Calculated properties

Task: estimate the r2SCAN + SOC result for LiBa2AgO4 in P4/mmm, #123.
Answer: valence spin splitting 0.00 meV, valence spin splitting coefficient α 0.00 eV Å, conduction spin splitting 0.00 meV and conduction spin splitting coefficient α 0.00 eV Å

Task: estimate the r2SCAN + SOC result for Sr3Al3N5 in P-1, #2.
Answer: valence spin splitting 0.00 meV, valence spin splitting coefficient α 0.00 eV Å, conduction spin splitting 0.00 meV and conduction spin splitting coefficient α 0.00 eV Å

Q: What does r2SCAN + SOC give for CsNa(ClO3)2 in C2/c, #15?
A: The valence spin splitting is 0.00 meV, the valence spin splitting coefficient α is 0.00 eV Å, the conduction spin splitting is 0.00 meV and the conduction spin splitting coefficient α is 0.00 eV Å.

Q: What does r2SCAN + SOC give for CdBeTe2 in Pna2_1, #33?
A: The valence spin splitting is 0.00 meV, the conduction spin splitting is 0.00 meV and the conduction spin splitting coefficient α is 0.07 eV Å.

Q: What does r2SCAN + SOC give for NaY(BH4)4 in Cmcm, #63?
A: The valence spin splitting is 0.00 meV, the valence spin splitting coefficient α is 0.00 eV Å, the conduction spin splitting is 0.00 meV and the conduction spin splitting coefficient α is 0.00 eV Å.

Q: What does r2SCAN + SOC give for CsK2PbCl5 in Immm, #71?
A: The valence spin splitting is 0.00 meV, the valence spin splitting coefficient α is 0.00 eV Å, the conduction spin splitting is 0.00 meV and the conduction spin splitting coefficient α is 0.00 eV Å.

Task: estimate the r2SCAN + SOC result for Cs2PdCrS4 in Fddd.
Answer: valence spin splitting 0.00 meV, valence spin splitting coefficient α 0.00 eV Å, conduction spin splitting 0.00 meV and conduction spin splitting coefficient α 0.00 eV Å

Task: estimate the r2SCAN + SOC result for C7H9N3O in P2_1/c, #14.
Answer: valence spin splitting 0.00 meV, valence spin splitting coefficient α 0.00 eV Å, conduction spin splitting 0.00 meV and conduction spin splitting coefficient α 0.00 eV Å

Q: What does r2SCAN + SOC give for Rb2PdCl2F4 in I4/mmm, #139?
A: The valence spin splitting is 0.00 meV, the valence spin splitting coefficient α is 0.00 eV Å, the conduction spin splitting is 0.00 meV and the conduction spin splitting coefficient α is 0.00 eV Å.

Q: What does r2SCAN + SOC give for AgCuAl2O4 in P-6m2, #187?
A: The valence spin splitting is 1 meV and the conduction spin splitting is 0.00 meV.

Q: What does r2SCAN + SOC give for LiAg2PSe4 in I-4?
A: The valence spin splitting is 31 meV and the conduction spin splitting is 0.00 meV.

Task: estimate the r2SCAN + SOC result for BiSbO4 in P21/c.
Answer: valence spin splitting 0.00 meV, valence spin splitting coefficient α 0.00 eV Å, conduction spin splitting 0.00 meV and conduction spin splitting coefficient α 0.00 eV Å

Task: estimate the r2SCAN + SOC result for Ba4PdP2 in I-42d, #122.
Answer: valence spin splitting 0.00 meV and conduction spin splitting 0.00 meV

Task: estimate the r2SCAN + SOC result for C6S4I4 in P-1, #2.
Answer: valence spin splitting 0.00 meV, valence spin splitting coefficient α 0.00 eV Å, conduction spin splitting 0.00 meV and conduction spin splitting coefficient α 0.00 eV Å

Q: What does r2SCAN + SOC give for BaSrZnS3 in Pnma, #62?
A: The valence spin splitting is 0.00 meV, the valence spin splitting coefficient α is 0.00 eV Å, the conduction spin splitting is 0.00 meV and the conduction spin splitting coefficient α is 0.00 eV Å.

Q: What does r2SCAN + SOC give for TlCeNbO5 in C2/c, #15?
A: The valence spin splitting is 0.00 meV, the valence spin splitting coefficient α is 0.00 eV Å, the conduction spin splitting is 0.00 meV and the conduction spin splitting coefficient α is 0.00 eV Å.